| Compound | Case | Method | Remark | Alloy formation energy referenced to the corresponding NbWS4 and TaWS4 sheets [meV/atom] |
|---|---|---|---|---|
| ordered Ta0.5Nb0.5WS4 | 2D form | DFT-PBE | doubtful: it includes the strain energy of another functional's geometry | -0.346 |